First-principles data

FeNiB (iron nickel boride) (space group Pmma, No. 51), neutral B-site vacancy (V_B) (next to 3 Fe and 6 Ni), 36-atom simulation cell by PBEsol → density of states within about 0.4 eV of the Fermi level 0.866 states/eV per atom, spin polarisation near the Fermi level -45.04 %, net spin moment of the cell 26.92 μB, largest spin moment on one atom 2.170 μB
HfW2C2 (space group R-3m), neutral W interstitial, 35-atom cell, from the pure elements by optB88-vdW (remark: doubtful: it includes the strain energy of another functional's geometry) → defect formation energy 6.86 eV
Ti3Si2 (space group P4/mbm), W substituting for Ti (4-fold site), 1 in 18 by r2SCAN → density of states within about 0.4 eV of the Fermi level 0.657 states/eV per atom
La3RuTe (lanthanum ruthenium telluride) (space group C2/m, No. 12), substitutional Cl on the Te site (Cl_Te), 1-in-6 replacement by vdW-DF2 (remark: doubtful: the cells may differ in a second way, such as a distortion that only some of them made, so their differences needn't come from the stated change) → density of states within about 0.4 eV of the Fermi level 0.782 states/eV per atom
intermetallic ScRuIn (space group I4mm, No. 107), (110) face, thickness t = 7.1 Å by r2SCAN+D3(BJ) → work function 4.17 eV
intermetallic Ba6NiCu (space group P-31c, No. 163), substitutional Au on the Ni site (Au_Ni), 1-in-4 replacement by r2SCAN+rVV10 → substitution energy -1.83 eV
intermetallic VMo6 (space group R-3m, No. 166), (10-11) face, thickness t = 7.5 Å by HSE12s → density of states within about 0.2 eV of the Fermi level 0.639 states/eV per atom
intermetallic Mg3Au2Ag2 (space group R-3m, No. 166), (0001) face, thickness t = 6.7 Å by PET-MAD-S 1.6 (machine-learned potential) → surface energy 1.01 J/m²